DFT results

We ran r2SCAN on Tc$_4$W (I4/m) and found that its shear modulus is 124 GPa and its Young's modulus is 329 GPa.
We ran r2SCAN+rVV10 on Bi$_{12}$Rh$_3$Fe (R$\bar{3}$) and found that its shear modulus is 39 GPa and its Young's modulus is 99 GPa.
When Al$_2$Ni (P$\bar{6}$2m) is calculated with r2SCAN, the shear modulus is 59 GPa and the Young's modulus is 155 GPa.
We ran r2SCAN+rVV10 on germanous oxide (GeO) (Pnma) and found that its shear modulus is 26 GPa and its Young's modulus is 62 GPa.
When Ca3CuNi2N3 (Cccm) is calculated with PBEsol, the shear modulus is 56 GPa and the Young's modulus is 145 GPa.
When Fe$_3$Ge (Pm$\bar{3}$m) is calculated with PBEsol, the shear modulus is 74 GPa and the Young's modulus is 198 GPa.
We ran r2SCAN on Na$_3$AgSn$_2$O$_2$H$_2$F$_{10}$ (P1) and found that its shear modulus is 16 GPa and its Young's modulus is 43 GPa.
We ran r2SCAN+U on manganese monouranate (MnUO$_4$) (Imma) and found that its shear modulus is 53 GPa and its Young's modulus is 134 GPa.
When barium orthovanadate (Ba$_3$V$_2$O$_8$) (R$\bar{3}$m) is calculated with r2SCAN, the shear modulus is 35 GPa and the Young's modulus is 92 GPa.
When V5Si3 (I4/mcm) is calculated with r2SCAN, the shear modulus is 130.2 GPa and the Young's modulus is 323 GPa. Experiment gives it a shear modulus of 101 GPa and a Young's modulus of 257 GPa (D8m).
We ran r2SCAN on Nb$_{11}$O$_{13}$ (P4/mmm) and found that its shear modulus is 128 GPa and its Young's modulus is 327 GPa.
When GaFe$_2$Ti$_5$C$_5$ (P4/mmm) is calculated with PBEsol, the shear modulus is 144 GPa and the Young's modulus is 357 GPa.
We ran r2SCAN on Cr$_5$Te$_8$ (P$\bar{3}$m1) and found that its shear modulus is 23 GPa and its Young's modulus is 58 GPa.
We ran r2SCAN+U on Li3MgNi3RuO8 (P2) and found that its shear modulus is 80 GPa and its Young's modulus is 201 GPa.
We ran r2SCAN+rVV10 on Tl$_2$Sb$_4$S (P$\bar{3}$m1) and found that its shear modulus is 13 GPa and its Young's modulus is 34 GPa.
When Mn$_7$Se$_8$ (C2/m) is calculated with PBEsol, the shear modulus is 33 GPa and the Young's modulus is 82 GPa.
When Y$_3$O$_3$TeCl (P4/nmm) is calculated with r2SCAN+rVV10, the shear modulus is 44 GPa and the Young's modulus is 114 GPa.
When Al$_4$MnCo$_4$Mg$_4$Ge$_3$O$_{24}$ (R$\bar{3}$) is calculated with r2SCAN, the shear modulus is 137 GPa and the Young's modulus is 342 GPa.
When W$_7$Ta$_4$Hf$_2$ (R$\bar{3}$m) is calculated with BEEF-vdW, the shear modulus is 82 GPa and the Young's modulus is 219 GPa.
When In$_4$Ba$_6$NHOF$_{24}$ (P1) is calculated with r2SCAN, the shear modulus is 21 GPa and the Young's modulus is 56 GPa.
We ran r2SCAN on CoFeP (P$\bar{6}$2m) and found that its shear modulus is 109 GPa and its Young's modulus is 278 GPa.
When PtPdCo$_6$ (Fm$\bar{3}$m) is calculated with PBEsol, the shear modulus is 113 GPa and the Young's modulus is 292 GPa.
When In$_4$Fe$_3$CoO$_{12}$ (P2$_1$/m) is calculated with r2SCAN+U, the shear modulus is 74 GPa and the Young's modulus is 197 GPa.
When Ti3CrSn8 (C2) is calculated with r2SCAN, the shear modulus is 36 GPa and the Young's modulus is 93 GPa.